Simulation summary

r²SCAN+rVV10 gives amorphous boron-carbon-nitrogen (45 at.% B, 10 at.% C and 45 at.% N, mass density 1.925 g cm⁻³) (remark: a learned potential made the glass) a Young modulus of 143 GPa, an average CN of 3.02, a bond length averaged over all bonds of 1.471 Å, a formation energy per atom (E_form) of -0.731 eV per atom and a hydrostatic pressure P of -1.4 GPa.

r²SCAN with HSE06's shift predicts that amorphous boron-carbon (5 at.% B and 95 at.% C, mass density 3.159 g cm⁻³) (remark: a learned potential made the glass; this method failed a lab check: refractive index) has an index of refraction (n) for 633 nm light of 2.958.

r²SCAN with HSE06's shift predicts that a-Sn23Ga12.4O64.6 (remark: a learned potential made the glass) has an index of refraction (n) for 633 nm light of 2.051.

r²SCAN with HSE06's shift gives amorphous Sb20Ge17Te36S27 (remark: a learned potential made the glass) an index of refraction (n) for 1550 nm light of 3.483.

r²SCAN+rVV10 predicts that amorphous arsenic-antimony-tellurium-selenium (15 at.% As, 40 at.% Sb, 12 at.% Te and 33 at.% Se) (remark: a learned potential made the glass) has a mass per unit volume of 5.491 g/cm3, a Young modulus of 22.6 GPa, an average CN of 2.71, a bond length averaged over all bonds of 2.707 Å and a formation energy per atom (E_form) of -0.0605 eV per atom.

r²SCAN+rVV10 gives amorphous silicon-arsenic-selenium-sulfur (8 at.% Si, 27 at.% As, 17 at.% Se and 48 at.% S) (remark: a learned potential made the glass) a mass per unit volume of 3.048 g/cm3, a Young modulus of 11.9 GPa, an average CN of 2.42, a bond length averaged over all bonds of 2.268 Å and a formation energy per atom (E_form) of -0.180 eV per atom.

r²SCAN+rVV10 gives a-Si22.4Al7.8B3.6Y1.8O64.5 (remark: a learned potential made the glass) a mass per unit volume of 2.371 g/cm3, a Young modulus of 63.0 GPa, a mean cationic coordination number ⟨CN⟩ of 4.03, a bond length averaged over all bonds of 1.690 Å and a formation energy per atom (E_form) of -2.99 eV per atom.

r²SCAN+rVV10 gives a-Ti17.9La14.7Hf3.2O64.2 (remark: a learned potential made the glass) a mass per unit volume of 5.483 g/cm3, a Young modulus of 96.7 GPa, a mean cationic coordination number ⟨CN⟩ of 6.32, a bond length averaged over all bonds of 2.223 Å and a formation energy per atom (E_form) of -3.59 eV per atom.

DFT-r2SCAN gives a-Ti28.8Nb3.9O67.3 (remark: a learned potential made the glass) a static relative permittivity of 32.4.

r²SCAN+rVV10 predicts that a-As4TeSe5 (remark: a learned potential made the glass) has a mass per unit volume of 4.614 g/cm3, a Young modulus of 16.5 GPa, an average CN of 2.41, a bond length averaged over all bonds of 2.466 Å and a formation energy per atom (E_form) of -0.00870 eV per atom.

r²SCAN with HSE06's shift predicts that amorphous Zn60Ge23W17 oxide (remark: a learned potential made the glass) has a calculated Tauc gap of 3.82 eV and an index of refraction (n) for 633 nm light of 1.898.

DFT-r2SCAN gives cobalt-zirconium metallic glass (85 at.% Co and 15 at.% Zr) (remark: a learned potential made the glass) a mass per unit volume of 8.448 g/cm3, an average CN of 12.5, a bond length averaged over all bonds of 2.607 Å and a formation energy per atom (E_form) of -0.0131 eV per atom.